DFT results

cyclo[C(C(CH$_{2}$)$_{2}$)CH(O)CHC(CH$_{2}$)CHCH]* + O* → cyclo[C(C(CH$_{2}$)$_{2}$)CH(O)CHC(CH)CHCH]* + OH* on Ru(0001) by harmonic transition-state theory on RPBE//rev-vdW-DF2 -> log10 of the forward rate constant in site⁻¹ s⁻¹ at 200 °C and unit coverages -6.2, log10 of the forward rate constant in site⁻¹ s⁻¹ at 300 °C and unit coverages -2.8, log10 of the forward rate constant in site⁻¹ s⁻¹ at 400 °C and unit coverages -0.3, base-10 logarithm of the per-site reverse rate constant in s⁻¹ at 300 °C and unit coverages 6.8
shorted MIM capacitor with a wurtzite AlN(0001) dielectric and W(110) electrodes, 6 cation monolayers, single-domain state, abrupt contacts to body-centred cubic W strained onto the film by LDA on r2SCAN+rVV10 geometries (remark: the same calculation in r2SCAN+rVV10 missed its lab check; the film is so thin that its interfaces distort its middle; includes any change in the interface's bonding) -> switching-induced shift of the electron injection barrier (P away from minus toward the electrode) -0.82 eV